PBEsol run on LuPdGa2 in Cmcm, r2SCAN structure, axes a < c < b finished: ballistic conductance per area (across the (111) plane) = 0.514 ×10¹⁵ S/m²
RPBE//rev-vdW-DF2 run on Pt(acac) adsorbed on Si-terminated PtSi(011) (axes b < a < c), acac: acetylacetonate (remark: the same calculation in rev-vdW-DF2 missed its lab check) finished: formation energy (against Pt(s), CH4(g), H2O(g) and H2(g)) = 5.40 eV
r2SCAN+rVV10 run on Pca2₁ ZrO2 with 12.5% Ce on the cation sites, stress-free, one quasi-random Zr28Ce4O64 cell, single domain, axis 1 the long one and 3 along the polarization as counted from fluorite finished: clamped-ion piezoelectric constant e33 = 0.65 C/m², internal-strain part of the piezoelectric constant e33 = -2.49 C/m², clamped-ion elastic constant C33 = 412 GPa
PBEsol run on TaN in P-6m2, no. 187, aluminum atoms randomly occupying tantalum lattice sites, 11.8 per 100 lattice sites, or 24% of the Ta sites finished: typical distance from Al to the nearest Al = 2.87 Å, typical distance from Al to the nearest Ta = 2.79 Å, typical distance from Al to the nearest N = 2.06 Å, typical distance from Ta to the nearest Ta = 2.84 Å, typical distance from Ta to the nearest N = 2.18 Å, typical distance from N to the nearest N = 2.80 Å
r²SCAN run on CoSi2 in Fm-3m, no. 225, freestanding 1.24 nm (100) film, 9 atomic layers, both faces Si-terminated finished: relaxed interlayer spacing (layers 1 and 2 from the top) = 1.293 Å, relaxed interlayer spacing (layers 2 and 3 from the top) = 1.344 Å, relaxed interlayer spacing (layers 3 and 4 from the top) = 1.312 Å
r2SCAN ΔSCF on r2SCAN+rVV10 geometries run on AlN(10-10) (clean surface), C atom (in C5H7O2; bonded to 3 H and C; C-C 1.49 Å) of reacted acetylacetone (enol) (split into C5H7O2 (on Al and N) and H (on N)), coverage 1.08 per nm² (remark: its lab check passed, but had no case like this; other products may be lower) finished: core-level C 1s binding energy (from the vacuum level of the adsorbate-free surface, calibrated to one measured line) = 289.53 eV
BEEF-vdW on rev-vdW-DF2 geometries run on bare W(110), ordered monolayer of the phosphonic acid C8H19O3P (R-PO(OH)2 → RPO3* + H2, R = octyl), 4.72 molecules per nm², 1 per cell (remark: this kind of calculation missed its lab check; such changes were mostly too negative) finished: change in work function on coating = -1.59 eV
harmonic transition-state theory on r2SCAN+rVV10//rev-vdW-DF2 run on MoO2F2* → MoOF2* + O* on Mo(321) (remark: the same calculation in rev-vdW-DF2 missed its lab check on barriers; it probably has a faster way to split) finished: log10 of the forward rate constant in s⁻¹ (200 °C) = 8.7, log10 of the forward rate constant in s⁻¹ (300 °C) = 9.4, log10 of the forward rate constant in s⁻¹ (400 °C) = 10.0, log10 of the backward rate constant in s⁻¹ (300 °C, per site at unit coverages) = 6.7, log10 of the reaction probability per collision from the gas (300 °C) = 0.0
r2SCAN ΔSCF on r2SCAN+rVV10 geometries run on bare α-Al2O3(0001), surface O atom (bonded to H and 3 Al; 0.1 Å below the adsorbate-free surface's top heavy atom) beside reacted HF (split into F (on Al) and H (on O)), coverage 0.73 per nm² (remark: its lab check passed, but had no case like this; other products may be lower) finished: core-level O 1s binding energy (from the vacuum level of the adsorbate-free surface, calibrated to one measured line) = 538.00 eV, core-level O 1s binding-energy shift (relative to the substrate's own line) = 2.66 eV, initial-state part of the O 1s shift (relative to the substrate's own line) = 1.78 eV, final-state (screening) part of the O 1s shift (relative to the substrate's own line) = 0.88 eV
harmonic transition-state theory on RPBE//rev-vdW-DF2 run on conversion of Al(N(CH3)2)2* and ScI3* into Al(N(CH3)2)2I* and ScI2* on aluminum/scandium-terminated Al3Sc(111) finished: log10 of the forward rate constant in s⁻¹ (200 °C, per site at unit coverages) = -1.5, log10 of the forward rate constant in s⁻¹ (300 °C, per site at unit coverages) = 0.7, log10 of the forward rate constant in s⁻¹ (400 °C, per site at unit coverages) = 2.3, log10 of the backward rate constant in s⁻¹ (300 °C, per site at unit coverages) = 11.9
PBEsol ΔSCF on HSE06 geometries run on amorphous SiO2 with a monoclinic HfO2(001) overlayer, O atom (bonded to 1 H at 0.97 Å and 2 Hf at 2.06 to 2.17 Å; bonded to the added H; 0.5 Å into the monoclinic HfO2 from the interface) at an O vacancy with added 2 H (charge +4; 0.9 Å into the amorphous SiO2 from the interface) in a stack (remark: atoms' shifts narrowly missed their lab check; one small model of the interface; includes a wider rearrangement of the stack; atoms move off their sites; the passivant doesn't stay bonded at the defect; the defect has rebonded away from its first site) finished: core-level O 1s binding-energy shift (relative to the same atom without the defect) = 1.76 eV, initial-state part of the O 1s shift (relative to the same atom without the defect) = 1.54 eV, final-state (screening) part of the O 1s shift (relative to the same atom without the defect) = 0.22 eV
HSE06 on r2SCAN geometries run on amorphous-phase Ga2O3, O atom (bonded to 3 Ga at 1.86 to 1.89 Å) (the 3rd highest in coupling of 3 such), defect-free, quenched sample 1 (remark: such values missed their lab check; a learned potential made the glass) finished: quadrupole coupling C_Q of ¹⁷O = 5.63 MHz
HSE06 run on β-Si3N4 in P63/m, B on Si's site next to interstitial H, net spin 0 μB at charge 0 and 1 μB at charge -1, in a metastable form at charge -1 (remark: it has rearranged away from the named sites; one charge is never the lowest (negative U); from an extrapolated curve; such values missed their lab check) finished: relaxation energy (charge -1, from the geometry of charge 0) = 1.12 eV
HSE06 ΔSCF run on HfO2 on Si(001), Si atom (bonded to 4 Si at 2.33 to 2.37 Å; 1.8 Å into the Si from the interface) in a stack (remark: atoms' shifts narrowly missed their lab check; one small model of the interface; the frozen core made Si's shifts 12% too large in test molecules) finished: core-level Si 2p binding-energy shift (relative to the mean line inside the Si) = -0.24 eV
HSE06 + one-dimensional multiphonon theory run on 4H-SiC, iridium at an interstitial site, net spin 1 μB at charge +2 and 0 μB at charge +1, in a metastable form at charge +1 (remark: one charge is never the lowest (negative U); a lower electronic state was found; such values missed their lab check badly, and real capture can be far faster) finished: direct multiphonon capture cross-section at 300 K (hole capture at charge +1) = 1.6e-20 cm², direct multiphonon capture cross-section at 150 K (hole capture at charge +1) = 9.3e-22 cm², direct multiphonon capture cross-section at 450 K (hole capture at charge +1) = 9.4e-20 cm², direct multiphonon capture coefficient at 300 K (hole capture at charge +1) = 1.5e-13 cm³/s, activation energy of the capture cross-section near 300 K (hole capture at charge +1) = 0.11 eV
rev-vdW-DF2 run on CH3N(C)CH2C adsorbed on Al/Co-terminated CoAl(110) finished: net Bader charge on the adsorbate = -1.36 e, work function change on adsorption (one adsorbate per 0.91 nm²) = -1.17 eV, highest harmonic wavenumber of the adsorbate = 3043 cm-1
ωB97M-V/SMD//B3LYP-D4 run on the aqueous cleavage of the Ge-H bond of GeH(SiH3)(OH)-H (a cluster model of SiGe) by OH⁻, 3 further explicit waters, etchant at 1 mol/L, associative path (remark: this method missed its lab check) finished: electronic energy of the reactant complex relative to the separated reactants = -44.4 kJ/mol, electronic energy of the first transition state relative to the separated reactants (Ge-O forms and H transfer) = -19.2 kJ/mol, electronic energy of the first intermediate relative to the separated reactants (adduct) = -39.6 kJ/mol, electronic energy of the second intermediate relative to the separated reactants (with the bond broken and a new group on the center) = 25.0 kJ/mol, electronic energy of the third transition state relative to the separated reactants (H transfer) = 37.6 kJ/mol, electronic energy of the product complex relative to the separated reactants = -40.1 kJ/mol
PBEsol on r2SCAN geometries run on TaSi2 in P6_222, no. 180, lithium-for-silicon substitution, rich limits set by the pure elements or spontaneous vacancies, ignoring other compounds (remark: not checked against measurements) finished: solution energy (Ta-rich, Li from bulk Li) = 0.19 eV, solution energy (Si-rich, Li from bulk Li) = 1.06 eV
RPBE//rev-vdW-DF2 run on Al(N(CH3)2)2F* dissociation to Al(N(CH3)2)F* + N(CH3)2* on the Al/Rh termination of RhAl(110) finished: activation barrier from the adsorbed reactant = 0.70 eV, energy of the transition state relative to the gas-phase reactant = -0.50 eV
PBEsol ΔSCF on r2SCAN+rVV10 geometries run on Ir(111), with a quarter layer of O in fcc hollows (2×2), N atom (bonded to N and O) of intact adsorbed N2O, coverage 0.98 per nm² (remark: not checked against measurements; at best metastable, as a reacted form is lower) finished: core-level N 1s binding-energy shift (relative to N bonded to N and O in gaseous N2O, after adding the adsorbate-free surface's work function) = -3.79 eV
r2SCAN+rVV10//rev-vdW-DF2 run on CH2CHCCH on Al-terminated Al3Ta(110) (remark: the same calculation in rev-vdW-DF2 missed its lab check on binding energies) finished: harmonic free energy of adsorption at 10 Pa (200 °C) = -0.76 eV, harmonic free energy of adsorption at 10 Pa (300 °C) = -0.45 eV, harmonic free energy of adsorption at 10 Pa (400 °C) = -0.14 eV
ωB97M(2)//PBE0-D3(BJ) run on gas-phase reaction Al(CH3CH(CH2)CH3)2(dmap) → Al(dmap) + CH3CH(CH3)CH2CH2CH(CH3)CH3, dmap: 1-dimethylamino-2-propoxide (remark: not checked against measurements) finished: reaction enthalpy at 298 K = 138.7 kJ/mol
transition-state theory on rev-vdW-DF2//r2SCAN+rVV10 run on hydroxylated low-quartz SiO2(0001) with 9.7 geminal Si-OH per nm², etch step (*O)SiF3 + HCl(g) → *OH + SiClF3(g) (HCl breaking the last Si-O back bond; once the site has reacted with 1 HF), 1.44 nm² cell (remark: r2SCAN+rVV10 missed its lab check on barriers) finished: log10 of the rate of crossing the barrier in s⁻¹ (from the gas at 1 Torr, per free site, 25 °C) = -22.1, log10 of the rate of crossing the barrier in s⁻¹ (from the gas at 1 Torr, per free site, 250 °C) = -11.7, log10 of the rate of crossing the barrier in s⁻¹ (from the gas at 1 Torr, per free site, 600 °C) = -6.1, log10 of the rate constant of crossing the barrier in s⁻¹ (from the adsorbed state, 25 °C) = -15.8, log10 of the rate constant of crossing the barrier in s⁻¹ (from the adsorbed state, 250 °C) = -3.8
r2SCAN+rVV10 run on EtOH adsorbed on Ru(0001), with a quarter layer of O in hcp hollows (2×2), coverage 0.99 per nm², intact finished: shortest bond from adsorbate O to surface Ru = 2.21 Å, shortest hydrogen bond (O-H···O, from the adsorbate's H to the acceptor) = 2.20 Å, largest change in C-O bond length on adsorption = 0.027 Å, largest change in O-H bond length on adsorption = 0.010 Å
rev-vdW-DF2 run on reaction cyclo[CH(SiCl)CHCHCHCH]* → cyclo[CH(Si)CHCHCHCH]* + Cl* on Si/Ti-terminated C54-TiSi2(131) (axes a < b < c) (remark: the barrier may be too low, as DFT didn't follow the whole path) finished: Cl-Si distance in the transition state (breaking bond) = 2.77 Å, magnitude of the transition state's imaginary frequency (rigid slab) = 53 cm-1, net Bader charge on the adsorbate in the transition state = -1.38 e, zero-point correction to the forward barrier = -0.02 eV
LAK with a full core hole on r2SCAN geometries run on a-In–Ga–Zn–O with cation ratio In:Ga:Zn = 1:1:2, O atom (neighbours Zn at 2.00 Å (which has 4 O), In at 2.17 Å (5 O), In at 2.27 Å (5 O), In at 2.28 Å (5 O); 2.82 Å from the defect) at an O vacancy (charge +2; the missing O was bonded to 1 In, 1 Ga and 2 Zn; nearest metals Zn at 1.8 Å, In at 2.3 Å, Zn at 2.5 Å, Zn at 3.0 Å and Ga at 3.1 Å), 1 eV broadening, energy scale calibrated to ZnO's measured peak (remark: not checked against measurements; a learned potential made the glass; includes a lasting rearrangement of the glass) finished: peak cross-section of the O K-edge absorption (1st of 3 peaks) = 0.89 Mb, peak cross-section of the O K-edge absorption (2nd of 3 peaks) = 0.81 Mb, peak cross-section of the O K-edge absorption (3rd of 3 peaks) = 0.70 Mb
HSE06 + Boltzmann transport with a constant mean free path run on Lu3Ru2Ge3 in Cmcm, no. 63, r2SCAN structure, axes a < b < c (remark: the same calculation in r2SCAN missed its lab check; so anisotropic that a polycrystal's value can lie far from the mean) finished: apparent carrier density from the size of the mean Hall coefficient at 295 K = 1.19 ×10²² cm⁻³, Hall mobility at 295 K per nm of mean free path = 1.53 cm²/(V s)
LAK on r2SCAN geometries run on a-In–Ga–Zn–O with cation ratio In:Ga:Zn = 4:1:1, O atom (bonded to 1 In and 2 Ga; 3.38 Å from the defect) at interstitial H (charge -1; as a hydroxyl; nearest metals In at 2.6 Å, In at 2.6 Å, Zn at 2.7 Å, In at 2.8 Å and In at 2.8 Å) (remark: such values missed their lab check; a learned potential made the glass; metals trap two of the electrons, and in HSE06 such forms are almost never as stable as charge +1) finished: quadrupole coupling C_Q of ¹⁷O = 4.76 MHz
ωB97X-D3(BJ) run on gaseous CH2FCH2⁺, singlet, rearranged, cation of: 2-fluoroethyl radical finished: C-C distance = 1.430 Å, shortest C-H distance = 1.088 Å, shortest C-F distance = 1.253 Å
LAK on r2SCAN geometries run on amorphous Ga-Zn-O with Ga:Zn = 5:1, Zn atom (neighbours O at 1.91, 2.00 and 2.08 Å; nearest metal Ga at 2.77 Å; 3.38 Å from the defect) at an O vacancy holding one H (charge 0; as H on metal; the missing O was bonded to 3 Ga; nearest metals Ga at 1.8 Å, Ga at 1.9 Å, Ga at 2.8 Å, Ga at 2.9 Å and Zn at 3.4 Å) (remark: not checked against measurements; a learned potential made the glass; the structure isn't a minimum in HSE06; the isotropic part lacks core polarization; this form is never the stable one in HSE06) finished: isotropic ⁶⁷Zn hyperfine coupling = 268 MHz, principal ⁶⁷Zn hyperfine value (smallest in size) = 258 MHz, principal ⁶⁷Zn hyperfine value (middle in size) = 259 MHz, principal ⁶⁷Zn hyperfine value (largest in size) = 288 MHz
LAK on r2SCAN geometries run on amorphous In-Ga-Zn oxide (In:Ga:Zn = 1:1:4), O atom (neighbours Zn at 1.93 Å (which has 4 O), Zn at 1.97 Å (4 O), In at 2.04 Å (5 O); 2.77 Å from the defect) at interstitial H (charge -1; as H on metal; nearest metals Zn at 1.6 Å, Zn at 2.0 Å, Zn at 2.5 Å, Zn at 2.7 Å and Zn at 3.1 Å) (remark: such values missed their lab check; a learned potential made the glass; usually not the lowest form at this charge; the sign means little, as η is near 1) finished: quadrupole coupling C_Q of ¹⁷O = 4.02 MHz, field-gradient asymmetry η = 0.94
LAK on r2SCAN geometries run on amorphous In-Zn-O with In:Zn = 2:1, O atom (bonded to 4 In; to 3 In without the defect; 3.36 Å from the defect) at interstitial H (charge -1; as a hydroxyl; nearest metals In at 2.5 Å, Zn at 2.6 Å, In at 2.7 Å, In at 2.9 Å and In at 2.9 Å) (remark: such values missed their lab check; a learned potential made the glass; it may ionize in a larger cell; metals trap two of the electrons, and in HSE06 such forms are almost never as stable as charge +1; includes a lasting rearrangement of the glass) finished: quadrupole coupling C_Q of ¹⁷O = -2.88 MHz